First-principles data

Formula, Space group, Case, Functional, Remark, Result
monoclinic calcium peroxide, C2/c, "uniaxial [010] strain of +3%, laterally clamped", DFT-r2SCAN, -, "energy relative to the unstrained cell 5.746 meV/atom; uniaxial stress, positive in tension 4.888 GPa"
orthorhombic Sc4Sb3S, Cmmm, -, DFT-r2SCAN, -, density 5.094 g/cm³; mean distance to the nearest neighbour 2.819 Å; lattice constant a 8.128 Å; lattice constant b 11.45 Å; lattice constant c 4.042 Å; mean distance from the Sb site to its 6 nearest neighbours 2.894 Å
rhombohedral Zr2VMo2, R-3m, -, SCAN+rVV10, -, formation energy 0.1 eV per atom
trigonal CsNaCd2As2, P-3m1, -, PET-OMat-S+D3(BJ) (machine-learned potential), doubtful: it relaxed to a cell whose proportions differ from the given one's by over 8%, bulk modulus 30 GPa
orthorhombic Sn2GeSi, Pmm2, -, DFT-HSE06, doubtful: it includes the strain energy of another functional's geometry, formation energy 0.1 eV per atom
trigonal TiWTaC3, P3m1, -, RPA@r2SCAN, -, formation energy -0.5 eV per atom
tetragonal HfV2CN2, I4mm, -, DFT-r2SCAN, -, density 8.868 g/cm³; mean distance to the nearest neighbour 2.031 Å; lattice constant a 3.022 Å; lattice constant c 13.14 Å; mean distance from the V site to its 6 nearest neighbours 2.151 Å
cubic La5AgS8, F-43m, -, optB86b-vdW, -, hole mass (harmonic mean over directions) 2.146 m_e